Calculated properties

Compound & Symmetry & Method & Result \\
\hline
orthorhombic YNiB₄ & Pbam, no. 55 & r2SCAN & formation energy -0.57 eV/atom \\
trigonal Co₃IrPt₄ & P3̄m1, no. 164 & r2SCAN & formation energy -0.04 eV/atom \\
orthorhombic V₃Pt₄ & Amm2, no. 38 & r2SCAN & formation energy -0.53 eV/atom \\
monoclinic NaLi₂Tl₃Cu₂In₂S₁₀ & C2, no. 5 & r2SCAN & mean atomic volume 23.5 A^3/atom \\